Simulation summary

MoN₃NbTi (Cm) by DFT-PBEsol => average distance from the Mo site to its 6 nearest neighbors 2.158 Å
CMoNTi (P2/m) by DFT-PBEsol => average distance from the Mo site to its 6 nearest neighbors 2.161 Å